Calculated properties

With PBEsol, we obtain for the band of the antisymmetric Si-N stretch of N bonded to two C and Si (mixed with the symmetric N-C stretch of CH3 bonded to N; one mode per cell) at the reacting site after the step N-H* + SiMe2(NMe2)2 → N-SiMe(NMe2)2* + CH4 on β-Si₃N₄(0001) covered with NH₂ (6.0 nm⁻²) and NH (6.0 nm⁻²) (slab model with a cell area of 1.5 nm²) (remark: not checked against measurements; the product may have lower forms; rough, from few k-points) an IR intensity per cell summed over both in-plane directions of 0.7 km/mol. Calculations on the band of the skeletal bend at C bonded to three C and Ru (mixed with the C-C stretch of CH2 bonded to two C; skeletal bend at CH bonded to two C and Ru; the lower in wavenumber of 2 such; one mode per cell) at the reacting site after the step Ru(EtCp)2 → C14H17Ru* + H* (Ru(EtCp)2 dissociates at a C-H bond of an ethyl's CH3) on clean (111) surface of iridium (slab model with a cell area of 1.0 nm²) with rev-vdW-DF2 (remark: not checked against measurements; the product may have lower forms) yield an infrared band strength per cell for out-of-plane polarisation of 0.1 km/mol. With rev-vdW-DF2, we obtain for the band of the antisymmetric deformation of CH3 bonded to N (mixed with the antisymmetric deformation of CH3 bonded to C; 6 modes per cell) at the reacting site after the step N-H* + Hf(NEtMe)4 → N-Hf(NEtMe)3* + HNEtMe on NH₂/H-terminated Si(100)-(2×1) (one of each per dimer, all NH₂ on the same side of the dimer row) (slab model with a cell area of 1.2 nm²) (remark: not checked against measurements; the product may have lower forms) an infrared band strength per cell for out-of-plane polarisation of 4.5 km/mol. Calculations on the band of the bend of OH bonded to Si (mixed with the Si-O stretch of OH bonded to Si; motion of the slab's own bonds; 2 modes per cell) at the reacting site before the step O-H* + SiMe3(NMe2) → O-SiMe3* + HNMe2 on (101)-oriented alpha-cristobalite SiO₂ with 4.9 Q3 Si-OH surface sites per nm² (slab model with a cell area of 1.6 nm²) with r2SCAN+rVV10 (remark: not checked against measurements) yield an infrared band strength per cell for out-of-plane polarisation of 2.2 km/mol.